DFT results

According to r2SCAN+rVV10, ZrIrPdAl (F-43m, #216) has an average DOS within approximately ±0.2 eV of the Fermi level of 0.529 states/eV per atom and an average electron speed at the Fermi level of 4.915 10⁵ m/s.

According to PET-OMat-S (machine-learned potential), MnAl5 (P6322, #182) has a bulk modulus K of 98 GPa.

According to HISS, an I_Te center (site 1 of 3) in Hf2TiTe6 (P-3m1, #164) (substituted fraction x = 1/24) has an average DOS within approximately ±0.4 eV of the Fermi level of 0.233 states/eV per atom.

At the SevenNet-l3i5 (machine-learned potential) level, the (10-10) facet of Y3AuAl3Si2 (P-62m, #189) (film thickness 6.0 Å) shows a surface energy per unit area of 1.18 J m⁻².

At the HSE06 level, the (100) facet of Cs2TeCl4Br2 (I4/mmm, #139) (film thickness 15.1 Å) shows an ionization potential of 6.75 eV.

According to HSE06, Cd2MgO3 (Cmc21) has a calculated band gap Eg of 2.28 eV.

According to HSE06, a neutral V_Ag center (site 1 of 2) in Ag2CuSiS4 (I-4, #82) (vs. pure elements, 32 atoms/cell) (remark: doubtful: it includes the strain energy of another functional's geometry) has a formation energy of 1.58 eV.

At the r2SCAN level, a Sb_S center in Rb2Zn3S4 (Ibam, #72) (substituted fraction x = 1/16) shows a total magnetic moment per cell of 1 μ_B and a highest spin magnetic moment among all atomic sites of 0.317 μ_B.

According to r2SCAN, CrNi7 (P4/mmm, #123) has an average DOS within approximately ±0.4 eV of the Fermi level of 1.318 states/eV per atom, a spin polarisation in the vicinity of the Fermi level of -20.28 % and a highest spin magnetic moment among all atomic sites of 2.336 μ_B.

According to BEEF-vdW, Sc substituting for Zn in zinc-blende ZnS (F-43m) (1 in 27) (remark: doubtful: it includes the strain energy of another functional's geometry) has an energy of substitution of -0.68 eV.

At the r2SCAN+rVV10 level, a neutral V_Si center (site 5 of 9) in SnGe4Si9 (R3m, #160) (periodic cell with 42 atoms) shows an average DOS within approximately ±0.4 eV of the Fermi level of 0.135 states/eV per atom.

According to PBEsol, a neutral V_Nb center in TiNb2Sb (P42/mmc, #131) (vs. pure elements, 32 atoms/cell) has a formation energy of 1.88 eV.

At the HSE06 level, a neutral Au_Y center in Ca2YAu3 (Cmmm, #65) (periodic cell with 24 atoms) shows an average DOS within approximately ±0.4 eV of the Fermi level of 0.509 states/eV per atom.

At the PBEsol level, the (010) facet of MgPb3S3Se (Cm, #8) (film thickness 10.2 Å) shows a surface energy per unit area of 0.51 J m⁻².

According to HSE06, the (110) surface of TaRhCuGa (F-43m) (10.8 Å film) has a WF of 4.59 eV.

According to SevenNet-0 (machine-learned potential), La5YAg4 (P4/mmm) (remark: without LO-TO splitting) has a highest optical phonon frequency at Γ of 103 cm-1.